First-principles data

| Compound | Space group | Case | Theory | Remark | Isotropic ²⁹Si hyperfine parameter A_iso [MHz] | b(²⁹Si) (A∥ = a + 2b) [MHz] |
|---|---|---|---|---|---|---|
| diamond cubic Si | Fd-3m | vacancy of Si next to a vacancy of Si, charge -1, spin 1/2, about Cs symmetry, nucleus: Si with 4 Si at 2.35 to 2.37 Å, 8.86 Å from the atom with the most spin, mean of 2 alike | HSE06 hybrid DFT | the ground state is unsure; may not be the lowest state of this charge; may be spin-contaminated; not the lowest state that a search found; the isotropic part lacks core polarization | 26.0 | 3.93 |
| 4H-SiC | P63mc | vacancy of Si next to interstitial H, 4H polytype, charge 0, spin 3/2, on the hexagonal site of Si, about C3v symmetry, nucleus: Si with 4 C at 1.85 to 1.89 Å, 1.85 Å from the atom with the most spin, mean of 3 alike | PBEsol on HSE06 geometries | a state with opposed spins is lower; not HSE06's ground state; the isotropic part lacks core polarization | 8.02 | 0.07 |